Calculated properties

transition-state theory on r2SCAN+rVV10 run on clean TiN (100) facet, Mo(CO)6 adsorbed on a full inhibitor layer of 1-hexyne (bound by BuCCH → C6H9* + ½ H2; 5.6 per nm²), less one molecule per cell,, 1.78 nm² supercell (remark: not checked against measurements; with estimated vibrations) finished: Arrhenius activation energy of molecular desorption (250 °C) = 0.52 eV, log10 of the prefactor of molecular desorption in s⁻¹ (250 °C) = 16.4, log10 of the rate constant of molecular desorption in s⁻¹ (150 °C) = 10.2, log10 of the rate constant of molecular desorption in s⁻¹ (250 °C) = 11.4, log10 of the rate constant of molecular desorption in s⁻¹ (350 °C) = 12.2
transition-state theory on rev-vdW-DF2//r2SCAN+rVV10 run on amorphous TiO2 with 4.1 OH/nm² after O-H* + Ru(cymene)(chd) → O-Ru(cymene)(chd·H)*, reaction Ru(cymene)(chd·H)* + H2 → RuH(cymene)(chd·H)* + H* (with that H on an atom that held the fragment, and then RuC16H24 leaves to the gas), surface cell area 1.46 nm², p = 10 Pa (remark: not checked against measurements; a lower path may exist; an upper limit; one patch of a glass that a learned potential made) finished: log10 of the net rate per site in s⁻¹, ignoring competing reactions (150 °C) = -10.5, log10 of the net rate per site in s⁻¹, ignoring competing reactions (250 °C) = -7.9, log10 of the net rate per site in s⁻¹, ignoring competing reactions (350 °C) = -6.1, log10 of the net rate per site in s⁻¹, ignoring competing reactions (450 °C) = -4.8
transition-state theory on HSE06-D3(BJ)//r2SCAN+rVV10 run on Si(100)-(2×1) with one Si–NH2 and one Si–H per dimer and all Si–NH2 sites along the same edge of the row, reaction N-H* + Ru(tmm)(CO)3 → N-Ru(CO)3(tmm·H)* (Ru(tmm)(CO)3 = tricarbonyl(trimethylenemethane)ruthenium), surface cell area 1.18 nm², p = 10 Pa (remark: r2SCAN+rVV10 missed its lab check on sticking probabilities; the saddle may be that of another motion; with estimated vibrations) finished: Arrhenius activation energy of the reaction from the adsorbed state (250 °C) = 1.16 eV, log10 of the rate constant of the reaction from the adsorbed state in s⁻¹ (250 °C) = 0.6, log10 of the reverse rate constant in s⁻¹ (250 °C) = 6.6, log10 of the forward rate per site in s⁻¹, ignoring the reverse reaction (250 °C) = -7.7
transition-state theory on ωB97M-V//r2SCAN+rVV10 run on amorphous HfO2 with 6.7 OH/nm² after Ru(chd)(CO)3 → Ru(chd)(CO)2* + CO, H2 adsorbed, 1.19 nm² supercell (remark: not checked against measurements; one patch of a glass that a learned potential made) finished: Arrhenius activation energy of molecular desorption (250 °C) = 0.02 eV, log10 of the rate constant of molecular desorption in s⁻¹ (150 °C) = 12.8, log10 of the rate constant of molecular desorption in s⁻¹ (250 °C) = 12.9, log10 of the rate constant of molecular desorption in s⁻¹ (350 °C) = 12.9, log10 of the rate constant of molecular desorption in s⁻¹ (450 °C) = 12.9
transition-state theory on optB88-vdW//r2SCAN+rVV10 run on amorphous SiO2 with 4.1 OH per nm², dicarbonyl(methylcyclopentadienyl)(nitrosyl)molybdenum adsorbed on a full inhibitor layer of bis(dimethylamino)dimethylsilane (bound by SiMe2(NMe2)2 + H* → SiC4H12N* + C2H7N; 2.1 per nm²), 1.45 nm² cell, gas at 10 Pa (remark: not checked against measurements; one patch of a glass that a learned potential made; the slab has a lower form; with estimated vibrations) finished: log10 of the equilibrium fractional coverage by the intact molecule, ignoring reactions (250 °C) = -5.1
transition-state theory on HSE06-D3(BJ)//r2SCAN+rVV10 run on Si0.5Ge0.5(100)-(2×1) slab with one H adsorbed on each atom of the surface dimers, reaction Ge-H* + HfCp(NMe2)3 → Ge-Hf(C5H5)(NMe2)2* + HNMe2 (HfCp(NMe2)3 = (cyclopentadienyl)tris(dimethylamido)hafnium), surface cell area 1.22 nm², p = 10 Pa (remark: r2SCAN+rVV10 missed its lab check on sticking probabilities; one random arrangement of the alloy) finished: log10 of the net rate per site in s⁻¹, ignoring competing reactions (150 °C) = 2.8, log10 of the net rate per site in s⁻¹, ignoring competing reactions (250 °C) = 1.8, log10 of the net rate per site in s⁻¹, ignoring competing reactions (350 °C) = 1.1, log10 of the net rate per site in s⁻¹, ignoring competing reactions (450 °C) = 0.7
transition-state theory on r2SCAN+rVV10 run on model native oxide of Mo: a-MoO3, 4.1 OH nm⁻², HfCl4 adsorbed on a full inhibitor layer of ethanol (bound by EtOH + OH* → C2H5O* + H2O; 3.4 per nm²), 1.46 nm² supercell (remark: not checked against measurements; one patch of a glass that a learned potential made; with estimated vibrations) finished: Arrhenius activation energy of molecular desorption (250 °C) = 1.73 eV, log10 of the prefactor of molecular desorption in s⁻¹ (250 °C) = 17.8, log10 of the rate constant of molecular desorption in s⁻¹ (150 °C) = -2.9, log10 of the rate constant of molecular desorption in s⁻¹ (250 °C) = 1.1, log10 of the rate constant of molecular desorption in s⁻¹ (350 °C) = 3.8
transition-state theory on optB88-vdW//r2SCAN+rVV10 run on clean cobalt (0001) surface, HfCl4 adsorbed on a full inhibitor layer of trimethoxy(propyl)silane (bound by Si(nPr)(OMe)3 → SiC6H15O3* + ½ H2; 1.4 per nm²), less one molecule per cell,, surface cell area 1.47 nm², p = 10 Pa (remark: not checked against measurements; the inhibitors move aside, over an unknown barrier; with estimated vibrations) finished: log10 of the equilibrium fractional coverage by the intact molecule, ignoring reactions (250 °C) = 0.0
r2SCAN+rVV10 run on bare W2N(001) (tetragonal, β-Mo2N-type), MoO2Cl2 adsorbed on a full inhibitor layer of (dimethylamino)trimethylsilane (bound by SiMe3(NMe2) → SiC5H14N* + ½ H2; 2.0 per nm²), less one molecule per cell,, 1.46 nm² supercell (remark: a better pose may have been missed; its electronic state is in doubt; the slab has a lower form) finished: shortest distance from the molecule's Cl to the surface's W = 2.47 Å, shortest distance from the molecule's O to the surface's W = 1.90 Å, height of the precursor's Mo above the undisturbed layer's top heavy atom = -2.8 Å, net Bader charge of the adsorbed molecule = -1.75 e
r2SCAN+rVV10 run on clean copper (111) surface, reaction [C6H6N]* + AlCl3 → Cl* + [C6H6N]AlCl2 at a full inhibitor layer of aniline (bound by aniline → C6H6N* + ½ H2; 5.4 per nm²), less one molecule per cell,, 1.48 nm² supercell (remark: not checked against measurements; a lower path may exist) finished: transition-state energy (relative to the separated reactants) = 0.07 eV, activation barrier (from the adsorbed state) = 1.04 eV
rev-vdW-DF2//r2SCAN+rVV10 run on clean molybdenum (110) surface, reaction C5H4N* + H2 → pyridine + H* at a full inhibitor layer of pyridine (bound by pyridine → C5H4N* + ½ H2; 4.6 per nm²), 1.54 nm² supercell (remark: r2SCAN+rVV10 missed its lab check on layers' densities and losses) finished: reaction energy (from the separated reactants to the adsorbed products) = 0.45 eV, reaction energy (from the separated reactants to the separated products) = 0.82 eV, desorption energy of the gaseous product = 0.37 eV
transition-state theory on rev-vdW-DF2//r2SCAN+rVV10 run on clean tungsten (110) surface, bis(cyclopentadienyl)dihydridomolybdenum adsorbed on a full inhibitor layer of aniline (bound by aniline → C6H6N* + ½ H2; 2.7 per nm²), 1.48 nm² supercell (remark: not checked against measurements; with estimated vibrations) finished: Arrhenius activation energy of molecular desorption (250 °C) = 0.68 eV, log10 of the rate constant of molecular desorption in s⁻¹ (150 °C) = 8.9, log10 of the rate constant of molecular desorption in s⁻¹ (250 °C) = 10.5, log10 of the rate constant of molecular desorption in s⁻¹ (350 °C) = 11.5
transition-state theory on optB88-vdW//r2SCAN+rVV10 run on hexagonal-phase La2O3(0001) hydroxylated to 10.0 OH groups/nm², bis(ethylcyclopentadienyl)ruthenium adsorbed on a full inhibitor layer of aniline (bound by aniline + OH* → C6H6N* + H2O; 3.3 per nm²), 1.20 nm² supercell (remark: not checked against measurements; the slab has a lower form; the surface has many forms, and lower ones may exist; with estimated vibrations) finished: Arrhenius activation energy of molecular desorption (250 °C) = 0.88 eV, log10 of the rate constant of molecular desorption in s⁻¹ (150 °C) = 7.7, log10 of the rate constant of molecular desorption in s⁻¹ (250 °C) = 9.8, log10 of the rate constant of molecular desorption in s⁻¹ (350 °C) = 11.1
transition-state theory on optB88-vdW//r2SCAN+rVV10 run on a-Al2O3 (F coverage: 7.2 nm⁻²), (1-ethyl-1,4-cyclohexadiene)(ethylbenzene)ruthenium adsorbed, 1.11 nm² supercell (remark: not checked against measurements; one patch of a glass that a learned potential made; the slab has a lower form) finished: Arrhenius activation energy of molecular desorption (250 °C) = 1.53 eV, log10 of the rate constant of molecular desorption in s⁻¹ (150 °C) = 0.7, log10 of the rate constant of molecular desorption in s⁻¹ (250 °C) = 4.2, log10 of the rate constant of molecular desorption in s⁻¹ (350 °C) = 6.6, log10 of the rate constant of molecular desorption in s⁻¹ (450 °C) = 8.3
transition-state theory on r2SCAN+rVV10 run on disordered RuO2 layer on Ru(0001), with 3.8 OH per nm² (a model of ruthenium's native oxide), carrying the product of O-H* + MoF6 → O-MoF5* + HF, H2 adsorbed, surface cell area 1.57 nm², p = 10 Pa (remark: not checked against measurements; one patch of a glass that a learned potential made; the precursor's own reaction is doubtful) finished: log10 of the equilibrium fractional coverage by the intact molecule, ignoring reactions (250 °C) = -7.8
rev-vdW-DF2//r2SCAN+rVV10 run on a-Si3N4 with an areal density of 4.3 per nm² for NH2 and 4.3 per nm² for NH, reaction N-H* + Rh(acac)3 → N-Rh(acac)2* + Hacac (Rh(acac)3 = tris(acetylacetonato)rhodium), 2.33 nm² supercell (remark: r2SCAN+rVV10 missed its lab check on barriers; a lower path may exist; its edge-sharing tetrahedra may be unusually reactive; one patch of a glass that a learned potential made; the slab has a lower form) finished: activation barrier (from the adsorbed state) = 1.58 eV, transition-state energy (relative to the separated reactants) = 0.65 eV